Simulation summary

crystal & symmetry & system & functional & theoretical energy gap [eV] \\
\hline
Sn₂Pb₃Si₃ & R3m & - & vdW-DF3-opt1 & 0.00 \\
CdAs2PbO6 & R3 & on the lattice of CdSb2PbO6 & HLE17 & 1.10 \\
Li₂TlBiO₄ & I4̄2m & - & r2SCAN+D4 & 1.41 \\
SnWMoS₆ & Cm & - & SCAN+rVV10 & 0.55 \\
BaSr₄ & R3̄m & - & r2SCAN+SOC & 0.00 \\
ZrPtAg₂ & Cmcm & - & HISS & 0.00 \\
In₄S₄TeSe & Imm2 & - & HSE06 hybrid DFT & 2.42 \\
In2NP & Pmc21 & - & r2SCAN meta-GGA & 0.00 \\